RuO$_4$ adsorption on fluorinated rutile-phase SnO$_2$(110) (4.7 F_t and 4.7 F_br per nm²), coverage 0.78 × 10¹⁴ cm⁻², molecular state by ωB97M-V//r²SCAN+rVV10 (remark: not checked against measurements; depends on the slab's thickness) → adsorbate binding energy E$_b$ (more negative = stronger binding) -0.44 eV
added nitrogen atom in amorphous Ta$_4$N, ensemble average over cells by r²SCAN on a learned potential's geometries (remark: a learned potential made the glass; too high, as those sites weren't relaxed in DFT) → median relative site energy vs. the most stable site, other sites only 1.61 eV
gas-phase dissociation NbCl5(PMe3)⁺ → NbCl5⁺ + PMe3 by ωB97M-V//ωB97X-D3(BJ) (remark: not checked against measurements) → E$_{diss}$ at 0 K 2.76 eV
Ti$_2$AlN (space group P6$_3$/mmc), C bound to the Al vacancy, C coordinated by 3 Ti and 2 Al by DFT-r2SCAN → smallest ħω of the three localized C modes in a rigid host lattice 29 meV, C vibrational energy ħω (middle of three modes, frozen host lattice) 55 meV, highest vibrational mode energy ħω of C (host atoms fixed) 61 meV
H interstitial in an amorphous In-W mixed oxide (In:W = 14:1 by moles of metal), structure 4, 156 atoms per cell, E$_F$ = E$_C$, μ = ½E(H$_2$) by DD-PBE0 (remark: a learned potential made the glass; not checked against measurements; includes a lasting rearrangement of the glass) → E$_{form}$ at the most stable site (OH beside 2 trapped e⁻, q = -1) -0.37 eV
the reaction SiH2CH3* → SiHCH3* + H* on Si-terminated HfSi(210) (axes b < c < a) by harmonic transition-state theory on rev-vdW-DF2 (remark: this method missed its lab check on barriers) → log10 k$_{fwd}$ (s⁻¹) at 200 °C 10.8, log10 k$_{fwd}$ (s⁻¹) at 300 °C 11.2, log10 k$_{fwd}$ (s⁻¹) at 400 °C 11.6, lg(k$_{rev}$/s⁻¹) at 300 °C, site-normalised, unit coverages 11.8
orthorhombic Hf0.5Zr0.5O2 between TiN(111) electrodes, O atom (bonded to 2 Ti at 2.14 to 2.33 Å and 3 Zr at 2.22 to 2.37 Å; 2.4 Å from the defect's centre; 1.5 Å outside the electrode's outer plane that the polarization points towards) at a Ti vacancy (in the electrode's outer plane that the polarization points towards) in a stack by DFT-r2SCAN (remark: one small model of the interface; atoms move off their sites; the stack's own moments are left out) → net atomic charge of O from Bader analysis of the ground state -1.44 e
N replacing one Si atom near the interface of the Si$_4$O$_5$N$_2$/Si(001) stack after H addition, Si side of interface 1, d = 7.3 Å by HISS (remark: one site in one model; one charge is only metastable; the passivant doesn't stay bonded at the defect; the same calculation in HSE06 missed its lab check) → (+1/0) charge transition level above the Si VBM -0.10 eV
GeSe in the amorphous state, reaction Ge-Se + HF → Ge-F + H-Se of one molecule with one Ge-Se bond, single typical bond, r = 2.4 Å, nearest neighbors 2 Se + 2 Ge for the attacked Ge and 2 Ge for the leaving Se, θ(Ge–Se–Ge) = 96° by PBE0-D3(BJ) on r²SCAN+rVV10 geometries (remark: the same calculation in r2SCAN+rVV10 missed its lab check on reaction energies; a learned potential made the glass; the attacked bond doesn't fully break) → reaction energy relative to the gas-phase molecule and the pristine glass (negative = exothermic) 0.86 eV
Fe2 cluster adsorbed on monolayer WS$_2$, adsorption only, no surface reaction by HSE06+D3(BJ)//r²SCAN+rVV10 (remark: the same calculation in r2SCAN+rVV10 missed its lab check; rests on an intact structure that is metastable against reacting with the surface) → energy difference between heaped or upright and flat-lying structures (former minus latter) -0.21 eV
HfO$_2$ (polar orthorhombic, No. 29) doped with Y and W on 6.25% and 3.12% of the cation sites respectively, relaxed lattice parameters and positions (zero stress), one Hf$_{29}$Y$_2$WO$_{64}$ SQS, no configurational averaging by DFT-PBEsol (remark: not checked against measurements) → B$_H$ 211 GPa, Hill shear modulus, G$_H$ 108 GPa
(0001)-oriented α-Al$_2$O$_3$ with a hydroxylated surface, 15.3 bridge-bonded OH per nm², reaction O-H* + Ta(NtBu)(NEt2)3 → O-Ta(NtBu)(NEt2)2* + HNEt2 (first ligand exchange), 1.37 nm² supercell by rev-vdW-DF2//r²SCAN+rVV10 (remark: not checked against measurements; includes a rearrangement after desorption) → desorption energy E$_{des}$ (gaseous product) -0.55 eV
MgO, (Li$_{Mg}$ + Ga$_{Mg}$) complex, lowest-energy configuration for each charge state by HSEsol (remark: one charge would lose its carrier to a band; not checked against measurements) → trap level E$_t$ − E$_v$ (+/0) -0.02 eV, pressure coefficient of the (+1/0) charge transition level with respect to the valence band edge -8 meV/GPa, pressure coefficient of the (+1/0) transition level relative to the conduction band, as depth below the CBM 71 meV/GPa
Ga$_2$O$_3$ in the amorphous state, Ga atom (bonded to 5 O; 3.64 Å from the defect) at interstitial H (charge -1; as a hydroxyl; nearest metals Ga at 2.4 Å, Ga at 2.6 Å, Ga at 3.0 Å, Ga at 3.4 Å and Ga at 3.4 Å) by DFT-r2SCAN (remark: not checked against measurements; a learned potential made the glass; metals trap two of the electrons; includes a lasting rearrangement of the glass; without the cell's charged background, about 0.2 eV higher per unit of positive charge; with the core hole its sign may differ) → initial-state Ga 1s binding energy relative to the average for gallium in the defect-free film 0.00 eV, Ga 1s BE shift (initial state only, same atom, defective minus pristine) 0.14 eV
gas-phase ion-pair formation e⁻ + NbF4(OtBu) → NbF3(OtBu)⁺ + F⁻ + e⁻ by B2GP-PLYP-D3(BJ)//ωB97X-D3(BJ) (remark: not checked against measurements) → thermochemical threshold E$_{th}$(0 K) 8.71 eV
H interstitial close to the Si(111)/SiO$_2$ interface, 9.0 Å into Si from interface 2, 2 Si bonds at q = +1, 1 Si bonds at q = -1 by DFT-HSE06 (remark: one site in one model; a metastable level; this method missed its lab check) → (+1/0) charge transition level above the Si VBM 0.93 eV, E$_C$ − E$_t$ (+1/0, Si) 0.20 eV, ε(+1/0) − E$_{VBM}$, a-SiO$_2$ 4.57 eV, conduction band minimum of amorphous SiO$_2$ minus the (+1/0) charge transition level 2.90 eV, (0/-1) charge transition level above the Si VBM 0.69 eV, E$_C$ − E$_t$ (0/-1, Si) 0.44 eV